Calculated properties

hydroxylated monoclinic HfO2(-111) with terminal and bridging OH densities of 2.3 and 2.3 nm⁻² respectively, band of the C-C stretch of CH3 bonded to C (mixed with the C-C stretch of CH2 bonded to C and Si; one mode per cell) at the reacting site after the step O-H* + Si(nPr)Cl3 → O-Si(nPr)Cl2* + HCl, simulation cell of 1.3 nm² by PBEsol (remark: not checked against measurements; the product may have lower forms) -> IIR per cell (E ⊥ surface) 1.8 km/mol
Q³ α-cristobalite SiO2(101) surface (4.9 SiOH nm⁻²), band of the scissor of CH2 bonded to C and Zn (one mode per cell) at the reacting site after the step Hf-O-H* + ZnEt2 → Hf-O-ZnEt* + C2H6 (earlier: HfCl4 binds at O-H and loses Cl as HCl, then H2O replaces the grafted group's Cl with OH, releasing HCl (three times)), simulation cell of 1.6 nm² by rev-vdW-DF2 (remark: not checked against measurements; the product may have lower forms) -> IIR per cell (E ⊥ surface) 0.6 km/mol
bare silicon (001) surface with a 2×1 reconstruction, band of the Ge-H stretch of GeH3 bonded to Si (the lower in wavenumber of 2 such; one mode per cell) at the reacting site after the step GeH4(g) → GeH3* + H* (at the two atoms of one dimer (bare Si and bare Sn)), simulation cell of 2.4 nm² by PBEsol (remark: not checked against measurements; the product may have lower forms) -> IIR per cell (E ⊥ surface) 4.6 km/mol
β-Si3N4(0001) with 6.0 NH2 and 6.0 NH per nm², band of the N-C stretch of CH2 bonded to C and N (mixed with the N-C stretch of CH3 bonded to N; the higher in wavenumber of 2 such; one mode per cell) at the reacting site before the step N-Hf(NH2)(NEtMe)2* + NH3 → N-Hf(NH2)2(NEtMe)* + HNEtMe (earlier: Hf(NEtMe)4 binds at N-H and loses NEtMe as HNEtMe, then NH3 replaces the grafted group's NEtMe with NH2, releasing HNEtMe), 1.5 nm² cell by PBEsol (remark: not checked against measurements; rough, from few k-points) -> in-plane IR intensity per cell (x + y) 34 km/mol